Computed values

compound & symmetry & case & theory & result \\
\hline
vanadium mononitride & P6₃mc & - & PW91 & near-Fermi-level density of states (DOS, window half-width ≈ 0.2 eV) 0.503 states/eV per atom; ⟨vF⟩ 2.224 10⁵ m/s; energy relative to the WC-type phase 365.6 meV/atom \\
rock salt lutetium bismuthide & - & - & DFT-PBEsol & near-Fermi-level density of states (DOS, window half-width ≈ 0.2 eV) 0.151 states/eV per atom; ⟨vF⟩ 7.609 10⁵ m/s \\
MnGa & P213 & - & DFT (LDA) & near-Fermi-level density of states (DOS, window half-width ≈ 0.2 eV) 0.851 states/eV per atom; DOS spin polarization near EF -42.98 %; maximum local spin moment 3.024 μB \\
HfCo₂ & Fd3̄m & at 6 GPa & DFT-r2SCAN & near-Fermi-level density of states (DOS, window half-width ≈ 0.2 eV) 1.264 states/eV per atom \\
Ga₂SeTe₂ & - & sheet, on the lattice of Sc2SeTe2 & DFT-r2SCAN & near-Fermi-level density of states (DOS, window half-width ≈ 0.2 eV) 0.395 states/eV per atom \\
PtPdCo₄ & R3̄m & - & RPBE & near-Fermi-level density of states (DOS, window half-width ≈ 0.2 eV) 1.101 states/eV per atom; DOS spin polarization near EF -66.33 %; maximum local spin moment 1.929 μB \\
cubic Laves phase NbCr₂ & - & - & LDA (VWN) & near-Fermi-level density of states (DOS, window half-width ≈ 0.2 eV) 1.137 states/eV per atom \\
Hf₂V & P3̄m1 & - & DFT-r2SCAN & near-Fermi-level density of states (DOS, window half-width ≈ 0.2 eV) 0.875 states/eV per atom \\